First-principles data

reaction Ru(EtCp)(dmpd)* → Ru(CH3C(CH)CHC(CH2)CH3)(EtCp)* + H* on Ru(0001) precovered with 3.8 NH per nm², 1.59 nm² cell, dmpd: 2,4-dimethylpentadienyl by harmonic transition-state theory on rev-vdW-DF2 (remark: this method missed its lab check on clean surfaces' barriers; any barrier to entering the layer is left out; may be too fast, as any rise to the separated fragments isn't counted) -> log₁₀ of the reaction probability per gas-surface collision at 300 °C, without blocking by the layer -1.4
splitting of surface-bound Si2H6 into 2 surface-bound SiH3 fragments on molybdenum(110) with a pre-existing fluorine coverage of 10.7 atoms per nm², slab cell with a surface area of 1.12 nm² by harmonic transition-state theory on RPBE//rev-vdW-DF2 (remark: the layer has a lower arrangement that the search missed; any barrier to entering the layer is left out; only an estimate, as no saddle converged; further bonds break past the saddle) -> log₁₀ of the reaction probability per gas-surface collision at 300 °C, without blocking by the layer -14.5